Formula; Space group; System; Functional; Remark; Result
monoclinic BaCaGeS₄; P2₁/m; p-type conduction; HSE06 + SOC; -; "Seebeck coefficient at 900 K (doping 1e+18 per cm³) 694 μV/K; Seebeck coefficient at 900 K (doping 1e+19 per cm³) 496 μV/K; Seebeck coefficient at 900 K (doping 1e+20 per cm³) 299 μV/K; Seebeck coefficient at 900 K (doping 1e+21 per cm³) 113 μV/K"
tetragonal YCu₂ScO₂Se₂; P4mm; p-type conduction; r2SCAN + SOC; The undoped crystal's own electrons and holes change the coefficient by 10 μV/K or more up to 10¹⁸ per cm³ at 900 K, and the second set's often at heavier doping and lower temperature too. Those values hang on the gap, and on giving electrons and holes the same relaxation time. r2SCAN usually makes a gap too narrow. HSE06 gives these bands a gap of 2.10 eV; "Seebeck coefficient at 900 K (doping 1e+18 per cm³) 757 μV/K; Seebeck coefficient at 900 K (doping 1e+19 per cm³) 571 μV/K; Seebeck coefficient at 900 K (doping 1e+20 per cm³) 374 μV/K; Seebeck coefficient at 900 K (doping 1e+21 per cm³) 183 μV/K"
MgHgTe2; R3m; electrons; HSE06 + SOC; -; "Seebeck coefficient at 900 K (doping 1e+18 per cm³) -323 μV/K; Seebeck coefficient at 900 K (doping 1e+19 per cm³) -155 μV/K"
orthorhombic InAsSe₃; Cmc2₁; conduction-band electrons; r2SCAN + SOC; The undoped crystal's own electrons and holes change the coefficient by 10 μV/K or more up to 10¹⁸ per cm³ at 900 K, and the second set's often at heavier doping and lower temperature too. Those values hang on the gap, and on giving electrons and holes the same relaxation time. r2SCAN usually makes a gap too narrow. HSE06 gives these bands a gap of 1.12 eV; "Seebeck coefficient at 900 K (doping 1e+18 per cm³) -528 μV/K; Seebeck coefficient at 900 K (doping 1e+19 per cm³) -426 μV/K; Seebeck coefficient at 900 K (doping 1e+20 per cm³) -251 μV/K; Seebeck coefficient at 900 K (doping 1e+21 per cm³) -115 μV/K"
antifluorite dimagnesium plumbide; -; conduction-band electrons; r2SCAN + SOC; The undoped crystal's own electrons and holes change the coefficient by 10 μV/K or more up to 10²⁰ per cm³ at 300 K, up to 10²⁰ at 600 K and up to 10²⁰ at 900 K, and the second set's often at heavier doping and lower temperature too. Those values hang on the overlap, and on giving electrons and holes the same relaxation time. r2SCAN can close a real gap. HSE06 gives these bands no gap; "Seebeck coefficient at 900 K (doping 1e+18 per cm³) -83 μV/K; Seebeck coefficient at 900 K (doping 1e+19 per cm³) -87 μV/K; Seebeck coefficient at 900 K (doping 1e+20 per cm³) -111 μV/K; Seebeck coefficient at 900 K (doping 1e+21 per cm³) -112 μV/K"
Tm2O2(CN2); P-3m1; holes; HSE06 hybrid DFT; -; "Seebeck coefficient at 900 K (doping 1e+18 per cm³) 819 μV/K; Seebeck coefficient at 900 K (doping 1e+19 per cm³) 621 μV/K; Seebeck coefficient at 900 K (doping 1e+20 per cm³) 422 μV/K; Seebeck coefficient at 900 K (doping 1e+21 per cm³) 226 μV/K"
LaY7O12; C2/c; holes; r2SCAN + SOC; The holes are so heavy that they may hop rather than move in bands, which the calculation assumes; "Seebeck coefficient at 900 K (doping 1e+18 per cm³) 838 μV/K; Seebeck coefficient at 900 K (doping 1e+19 per cm³) 640 μV/K; Seebeck coefficient at 900 K (doping 1e+20 per cm³) 441 μV/K; Seebeck coefficient at 900 K (doping 1e+21 per cm³) 242 μV/K"
langasite-type barium niobium gallium silicate; -; conduction-band electrons; r2SCAN + SOC; -; "Seebeck coefficient at 900 K (doping 1e+18 per cm³) -741 μV/K; Seebeck coefficient at 900 K (doping 1e+19 per cm³) -543 μV/K; Seebeck coefficient at 900 K (doping 1e+20 per cm³) -345 μV/K; Seebeck coefficient at 900 K (doping 1e+21 per cm³) -151 μV/K"
trigonal AgAsSeO₆; P312; p-type conduction; HSE06 + SOC; -; "Seebeck coefficient at 900 K (doping 1e+18 per cm³) 844 μV/K; Seebeck coefficient at 900 K (doping 1e+19 per cm³) 645 μV/K; Seebeck coefficient at 900 K (doping 1e+20 per cm³) 447 μV/K; Seebeck coefficient at 900 K (doping 1e+21 per cm³) 249 μV/K"
Bi2Ge3S6; C2/m; electrons; r2SCAN + SOC; The undoped crystal's own electrons and holes change the coefficient by 10 μV/K or more up to 10¹⁸ per cm³ at 300 K, up to 10¹⁹ at 600 K and up to 10²⁰ at 900 K, and the second set's often at heavier doping and lower temperature too. Those values hang on the gap, and on giving electrons and holes the same relaxation time. r2SCAN usually makes a gap too narrow. HSE06 gives these bands a gap of 0.38 eV; "Seebeck coefficient at 900 K (doping 1e+18 per cm³) -60 μV/K; Seebeck coefficient at 900 K (doping 1e+19 per cm³) -90 μV/K; Seebeck coefficient at 900 K (doping 1e+20 per cm³) -153 μV/K; Seebeck coefficient at 900 K (doping 1e+21 per cm³) -91 μV/K"
monoclinic PtGe₂Te₂Se₂; C2/m; conduction-band electrons; HSE06 + SOC; -; "Seebeck coefficient at 900 K (doping 1e+18 per cm³) -77 μV/K; Seebeck coefficient at 900 K (doping 1e+19 per cm³) -254 μV/K; Seebeck coefficient at 900 K (doping 1e+20 per cm³) -239 μV/K; Seebeck coefficient at 900 K (doping 1e+21 per cm³) -111 μV/K"
orthorhombic DyAsS; Pnma; p-type conduction; HSE06 hybrid DFT; -; "Seebeck coefficient at 900 K (doping 1e+18 per cm³) -63 μV/K; Seebeck coefficient at 900 K (doping 1e+19 per cm³) -36 μV/K; Seebeck coefficient at 900 K (doping 1e+20 per cm³) 69 μV/K"
rhombohedral indium(II) sulfide; R3m; p-type conduction; r2SCAN + SOC; -; "Seebeck coefficient at 900 K (doping 1e+18 per cm³) 609 μV/K; Seebeck coefficient at 900 K (doping 1e+19 per cm³) 412 μV/K; Seebeck coefficient at 900 K (doping 1e+20 per cm³) 221 μV/K; Seebeck coefficient at 900 K (doping 1e+21 per cm³) 74 μV/K"
tetragonal inverse spinel magnesium orthostannate; -; conduction-band electrons; HSE06 + SOC; -; "Seebeck coefficient at 900 K (doping 1e+18 per cm³) -500 μV/K; Seebeck coefficient at 900 K (doping 1e+19 per cm³) -305 μV/K; Seebeck coefficient at 900 K (doping 1e+20 per cm³) -130 μV/K"
orthorhombic ZnP; Pbca; p-type conduction; r2SCAN + SOC; The undoped crystal's own electrons and holes change the coefficient by 10 μV/K or more up to 10¹⁸ per cm³ at 900 K, and the second set's often at heavier doping and lower temperature too. Those values hang on the gap, and on giving electrons and holes the same relaxation time. r2SCAN usually makes a gap too narrow. HSE06 gives these bands a gap of 1.41 eV; "Seebeck coefficient at 900 K (doping 1e+18 per cm³) 552 μV/K; Seebeck coefficient at 900 K (doping 1e+19 per cm³) 402 μV/K; Seebeck coefficient at 900 K (doping 1e+20 per cm³) 212 μV/K; Seebeck coefficient at 900 K (doping 1e+21 per cm³) 78 μV/K"
rhombohedral NaScS₂; R3̄m; p-type conduction; HSE06 + SOC; -; "Seebeck coefficient at 900 K (doping 1e+18 per cm³) 697 μV/K; Seebeck coefficient at 900 K (doping 1e+19 per cm³) 500 μV/K; Seebeck coefficient at 900 K (doping 1e+20 per cm³) 305 μV/K; Seebeck coefficient at 900 K (doping 1e+21 per cm³) 132 μV/K"
rhombohedral stannum indium sulfide; R3m; conduction-band electrons; r2SCAN + SOC; The undoped crystal's own electrons and holes change the coefficient by 10 μV/K or more up to 10¹⁸ per cm³ at 900 K, and the second set's often at heavier doping and lower temperature too. Those values hang on the gap, and on giving electrons and holes the same relaxation time. r2SCAN usually makes a gap too narrow. HSE06 gives these bands a gap of 1.26 eV; "Seebeck coefficient at 900 K (doping 1e+18 per cm³) -337 μV/K; Seebeck coefficient at 900 K (doping 1e+19 per cm³) -222 μV/K; Seebeck coefficient at 900 K (doping 1e+20 per cm³) -85 μV/K"
rhombohedral MgSc₂HfO₆; R3; conduction-band electrons; HSE06 + SOC; -; "Seebeck coefficient at 900 K (doping 1e+18 per cm³) -884 μV/K; Seebeck coefficient at 900 K (doping 1e+19 per cm³) -685 μV/K; Seebeck coefficient at 900 K (doping 1e+20 per cm³) -487 μV/K; Seebeck coefficient at 900 K (doping 1e+21 per cm³) -288 μV/K"
rhombohedral strontium hexafluorogermanate; R3̄; p-type conduction; r2SCAN + SOC; The holes are so heavy that they may hop rather than move in bands, which the calculation assumes; "Seebeck coefficient at 900 K (doping 1e+18 per cm³) 930 μV/K; Seebeck coefficient at 900 K (doping 1e+19 per cm³) 732 μV/K; Seebeck coefficient at 900 K (doping 1e+20 per cm³) 533 μV/K; Seebeck coefficient at 900 K (doping 1e+21 per cm³) 335 μV/K"
scotlandite (lead sulphite); -; p-type conduction; r2SCAN + SOC; -; "Seebeck coefficient at 900 K (doping 1e+18 per cm³) 734 μV/K; Seebeck coefficient at 900 K (doping 1e+19 per cm³) 536 μV/K; Seebeck coefficient at 900 K (doping 1e+20 per cm³) 338 μV/K; Seebeck coefficient at 900 K (doping 1e+21 per cm³) 152 μV/K"
monoclinic Ca₂(BO₃)Cl; P2₁/c; p-type conduction; r2SCAN + SOC; The holes are so heavy that they may hop rather than move in bands, which the calculation assumes; "Seebeck coefficient at 900 K (doping 1e+18 per cm³) 799 μV/K; Seebeck coefficient at 900 K (doping 1e+19 per cm³) 600 μV/K; Seebeck coefficient at 900 K (doping 1e+20 per cm³) 402 μV/K; Seebeck coefficient at 900 K (doping 1e+21 per cm³) 201 μV/K"
orthorhombic SnSiP₃; Pnma; p-type conduction; HSE06 + SOC; -; "Seebeck coefficient at 900 K (doping 1e+18 per cm³) -2 μV/K; Seebeck coefficient at 900 K (doping 1e+19 per cm³) -2 μV/K; Seebeck coefficient at 900 K (doping 1e+20 per cm³) -2 μV/K; Seebeck coefficient at 900 K (doping 1e+21 per cm³) -6 μV/K"
orthorhombic BaAl₂Se₄; Cccm; p-type conduction; HSE06 + SOC; -; "Seebeck coefficient at 900 K (doping 1e+18 per cm³) 715 μV/K; Seebeck coefficient at 900 K (doping 1e+19 per cm³) 516 μV/K; Seebeck coefficient at 900 K (doping 1e+20 per cm³) 320 μV/K; Seebeck coefficient at 900 K (doping 1e+21 per cm³) 136 μV/K"
trigonal AlSiP; P3m1; conduction-band electrons; r2SCAN + SOC; -; "Seebeck coefficient at 900 K (doping 1e+18 per cm³) -651 μV/K; Seebeck coefficient at 900 K (doping 1e+19 per cm³) -456 μV/K; Seebeck coefficient at 900 K (doping 1e+20 per cm³) -265 μV/K; Seebeck coefficient at 900 K (doping 1e+21 per cm³) -114 μV/K"
Ca2Nb2O7; Cmc21; holes; HSE06 + SOC; -; "Seebeck coefficient at 900 K (doping 1e+18 per cm³) 790 μV/K; Seebeck coefficient at 900 K (doping 1e+19 per cm³) 592 μV/K; Seebeck coefficient at 900 K (doping 1e+20 per cm³) 394 μV/K; Seebeck coefficient at 900 K (doping 1e+21 per cm³) 201 μV/K"
KTmS2; R-3m; holes; r2SCAN + SOC; -; "Seebeck coefficient at 900 K (doping 1e+18 per cm³) 704 μV/K; Seebeck coefficient at 900 K (doping 1e+19 per cm³) 506 μV/K; Seebeck coefficient at 900 K (doping 1e+20 per cm³) 313 μV/K; Seebeck coefficient at 900 K (doping 1e+21 per cm³) 148 μV/K"
GaAl4P5; Imm2; holes; HSE06 + SOC; -; "Seebeck coefficient at 900 K (doping 1e+18 per cm³) 716 μV/K; Seebeck coefficient at 900 K (doping 1e+19 per cm³) 518 μV/K; Seebeck coefficient at 900 K (doping 1e+20 per cm³) 322 μV/K; Seebeck coefficient at 900 K (doping 1e+21 per cm³) 140 μV/K"
monoclinic Mg₃In₂F₈; C2/m; p-type conduction; r2SCAN + SOC; -; "Seebeck coefficient at 900 K (doping 1e+18 per cm³) 709 μV/K; Seebeck coefficient at 900 K (doping 1e+19 per cm³) 511 μV/K; Seebeck coefficient at 900 K (doping 1e+20 per cm³) 313 μV/K; Seebeck coefficient at 900 K (doping 1e+21 per cm³) 125 μV/K"
trigonal SrAl₂Ge₂O₈; P3̄; p-type conduction; r2SCAN + SOC; The holes are so heavy that they may hop rather than move in bands, which the calculation assumes; "Seebeck coefficient at 900 K (doping 1e+18 per cm³) 869 μV/K; Seebeck coefficient at 900 K (doping 1e+19 per cm³) 670 μV/K; Seebeck coefficient at 900 K (doping 1e+20 per cm³) 472 μV/K; Seebeck coefficient at 900 K (doping 1e+21 per cm³) 277 μV/K"
AgH3C5O3S; P-1; holes; HSE06 + SOC; -; "Seebeck coefficient at 900 K (doping 1e+18 per cm³) 775 μV/K; Seebeck coefficient at 900 K (doping 1e+19 per cm³) 576 μV/K; Seebeck coefficient at 900 K (doping 1e+20 per cm³) 378 μV/K; Seebeck coefficient at 900 K (doping 1e+21 per cm³) 174 μV/K"
YVO4; I41/amd; electrons; r2SCAN + SOC; -; "Seebeck coefficient at 900 K (doping 1e+18 per cm³) -664 μV/K; Seebeck coefficient at 900 K (doping 1e+19 per cm³) -466 μV/K; Seebeck coefficient at 900 K (doping 1e+20 per cm³) -271 μV/K; Seebeck coefficient at 900 K (doping 1e+21 per cm³) -105 μV/K"
L12 Pt₃Pb; Pm3̄m; p-type conduction; HSE06 + SOC; -; "Seebeck coefficient at 900 K (doping 1e+18 per cm³) 15 μV/K; Seebeck coefficient at 900 K (doping 1e+19 per cm³) 16 μV/K; Seebeck coefficient at 900 K (doping 1e+20 per cm³) 22 μV/K; Seebeck coefficient at 900 K (doping 1e+21 per cm³) 69 μV/K"